- cyclo[CH(O)CHCHCHCH]* → C5H5* + O* on the Ni(111) surface: rev-vdW-DF2 (remark: not checked against measurements) ΔE of reaction with adsorbates at infinite separation -1.08 eV
- amorphous Si3N4 with 4.3 NH2 and 4.3 NH per nm², H2 adsorbed on a full inhibitor layer of hexafluoroacetylacetone (enol) (bound by Hhfac + NH2* → C5HO2F6* + NH3; 1.7 per nm²), 1.16 nm² cell: ωB97M-V//r2SCAN+rVV10 (remark: r2SCAN+rVV10 missed its lab check on layers' densities and losses; one patch of a glass that a learned potential made; the slab has a lower form) molecular E_ads, negative for exothermic adsorption -0.07 eV
- P21/c monoclinic phase of ZrO₂ with Ca dopants at 9.38% of cation sites and charge-neutralizing O vacancies at 4.69% of sites, cell and ions relaxed to zero stress, single Zr₂₉Ca₃O₆₁ SQS cell: r2SCAN+rVV10 effective coordination number around Ca 6.3, average length of bonds to Ca 2.326 angstrom, effective coordination number around Zr 6.4, average length of bonds to Zr 2.131 angstrom, effective coordination number around O 3.3, average length of bonds to O 2.141 angstrom
- reaction MoCp(NH)* → MoCpN* + H* on Mo/N-terminated β-Mo2N(001): rev-vdW-DF2 (remark: this method puts whole depositions too far uphill) ΔE of reaction with adsorbates at infinite separation 0.38 eV
- substitutional Ga on the Se site in freestanding GaSe monolayer: HSE06 (remark: not checked against measurements) E_f (q = 0) vs. solid Ga and solid Se 3.39 eV, formation energy of the neutral defect under Ga-rich conditions 1.97 eV, formation energy of the neutral defect under Se-rich conditions 4.81 eV
- SiO₂(101) (α-cristobalite, single SiOH: 4.9 nm⁻²), O atom (in Cl2MoO; bonded to Mo) of the adsorbed product of the step O-MoOCl3* + H → O-MoOCl2* + HCl (earlier: MoOCl4 binds at O-H and loses Cl as HCl), surface concentration Γ = 0.61 nm⁻²: HSE06 ΔSCF on r2SCAN+rVV10 geometries (remark: its lab check passed, but had no case like this; the product may have lower forms) O 1s BE (vs. E_vac of the adsorbate-free surface, one-point calibration to experiment) 537.44 eV, EB(O 1s) − EB(substrate O 1s) -0.51 eV
- MgO (magnesium oxide), missing magnesium atom, charge -1, spin 1/2, about C4v symmetry, nucleus: Mg with 6 O at 2.02 to 2.15 Å, 2.15 Å from the atom with the most spin, mean of 4 alike: r2SCAN on HSE06 geometries (remark: HSE06, which gave the structure, may spread the hole too far) CQ(²⁵Mg) 2.51 MHz, Voronoi spin population of the atom -0.005 electrons
- isolated neutral Ne–Ag atom pair, spin-polarized (unrestricted), lowest state found: scalar-relativistic r2SCAN net number of unpaired electrons at 0.2 Å 3, net number of unpaired electrons at 0.25 Å 3, net number of unpaired electrons at 0.3 Å 3, net number of unpaired electrons at 0.35 Å 3, net number of unpaired electrons at 0.4 Å 1, net number of unpaired electrons at 0.45 Å 1
- Al(C₂H₅)₂F on Al-terminated RuAl(100): detailed balance with unit sticking on rev-vdW-DF2 (remark: this method missed its lab check on binding energies) log₁₀ of the desorption rate coefficient in s⁻¹ at 200 °C -2.6, log₁₀ of the desorption rate coefficient in s⁻¹ at 300 °C 1.1, log₁₀ of the desorption rate coefficient in s⁻¹ at 400 °C 3.7
- bare Ru(0001), Cl atom (bonded to 3 Ru of the surface) of reacted SiCl4 (split into Cl3Si (on Ru) and Cl (on Ru)), coverage 0.99 per nm²: r2SCAN ΔSCF on r2SCAN+rVV10 geometries (remark: its lab check passed, but had no case like this; other products may be lower) BE(Cl 2p3/2) relative to the Fermi edge with single-line experimental calibration 198.80 eV
- the gas-phase dissociative electron attachment e⁻ + TaHF → TaF + H⁻: B2GP-PLYP-D3(BJ)//ωB97X-D3(BJ) (remark: not checked against measurements; a ground state's spin is unsure; spin-contaminated) thermochemical onset at 0 K 2.23 eV
- (112̄0)-cut slab of B4 (wurtzite, P63mc) AlN with 10 cationic layers and vacuum on both sides, equilibrium in-plane lattice, per-area values based on the as-cut area, adsorbate-free: r2SCAN+rVV10 (remark: not checked against measurements) layer-averaged bond length for cation layer 1 (layer 1 outermost, both faces averaged) 1.807 angstrom, layer-averaged bond length for cation layer 2 (layer 1 outermost, both faces averaged) 1.885 angstrom, layer-averaged bond length for cation layer 3 (layer 1 outermost, both faces averaged) 1.896 angstrom, layer-averaged bond length for cation layer 4 (layer 1 outermost, both faces averaged) 1.890 angstrom, layer-averaged bond length for cation layer 5 (layer 1 outermost, both faces averaged) 1.890 angstrom
- a-InGaZnO (In:Ga:Zn = 4:2:3), O atom (bonded to 3 In and 1 Zn; 3.09 Å from the defect) at interstitial H (charge -1; as H on metal; nearest metals Zn at 1.6 Å, In at 2.1 Å, In at 2.9 Å, In at 3.0 Å and In at 3.1 Å): r2SCAN (remark: not checked against measurements; a learned potential made the glass; usually not the lowest form at this charge; without the cell's charged background, about 0.2 eV higher per unit of positive charge; with the core hole its sign may differ) initial-state O 1s core-level shift (CLS) from the mean O binding energy in the defect-free film 0.03 eV, ΔEB(O 1s, initial state) with respect to the same site in the defect-free cell -0.10 eV
- amorphous InGaZnO₄ surface with OH at an areal density of 6.9 nm⁻², O atom (in C3H8AlO2; bonded to H and Al) of the adsorbed product of the step O-AlMe(OiPr)* + H2O → O-Al(OH)(OiPr)* + CH4 (earlier: AlMe2(OiPr) monomer binds at O-H and loses Me as CH4), surface concentration Γ = 0.86 nm⁻²: r2SCAN ΔSCF on r2SCAN+rVV10 geometries (remark: its lab check passed, but had no case like this; one small patch, and a learned potential made the glass; the surface is metastable, as it has a lower form; the product may have lower forms) O 1s BE (vs. E_vac of the adsorbate-free surface, one-point calibration to experiment) 536.60 eV, EB(O 1s) − EB(substrate O 1s) 2.06 eV, O 1s core-level shift excluding final-state screening, relative to the same line of the substrate -0.32 eV, final-state term of ΔEB(O 1s) relative to the substrate peak 2.38 eV
- gas-phase reaction Se(SiMe3)2 + HF → Se(SiMe3)F + SiHMe3: CCSD(T)//PBE0-D3(BJ) (remark: not checked against measurements) ΔrH(298 K) 206.0 kJ/mol
- gas-phase dissociation SiCl3(dmp) → SiCl2(dmp) + Cl, dmp: 3-dimethylaminopropyl: PBE0-D3(BJ)//ωB97X-D3(BJ) (remark: not checked against measurements) BDE(0 K) 4.37 eV